DFT (PBEsol) gives Pb1 Se2 Sr1 in R-3m an elastic tensor component C13 of 38.25 GPa, an elastic tensor component C33 of 75.23 GPa, an elastic tensor component C44 of 41.60 GPa, a Voigt-Reuss-Hill Poisson ratio ν_VRH of 0.263, a speed of sound (longitudinal, polycrystalline) of 3.665 km/s and a polycrystalline shear wave velocity of 2.077 km/s.
HSE06+BSE gives Mg3ZnSi2O8 in Cm (+2% uniaxial strain along [001]) an electron–hole binding energy of the lowest direct excitonic state of 0.660 eV and a n(589 nm) with excitonic effects of 1.855.